Computed values

## MgVI₄ (R3̄m)
EV93 results
largest atomic spin magnetic moment: 2.669 μB

## Ba₂VN₃ (Cmcm), neutral vanadium vacancy, 36-atom supercell
r2SCAN results
remark: doubtful
largest atomic spin magnetic moment: 0.958 μB

## Gd₂Cl₃ (C2/m)
CAM-B3LYP results
largest atomic spin magnetic moment: 7.024 μB
observed: Gd2Cl3 (phase not stated): ordered moment 5.5 μB (single crystal, for Gd, Gd1 site (octahedra bases), not saturated at 14.5 K, neutron diffraction)

## SrCuCo₂F₈ (Cmmm)
TM results
largest atomic spin magnetic moment: 2.817 μB

## rock-salt SnTe (Fm-3m), Rh substituting for Sn, 1 in 16
Hartree-Fock results
largest atomic spin magnetic moment: 1.135 μB

## LiIrF₆(101̄0) (R3̄), 4.5 Å thin film
r2SCAN results
largest atomic spin magnetic moment: 1.034 μB

## CaZn3RuO6 (R-3c)
r2SCAN results
largest atomic spin magnetic moment: 1.593 μB

## Sc2CrF8 (C2/m), (110) surface, 5.1 Å film
PBEsol+U results
largest atomic spin magnetic moment: 3.728 μB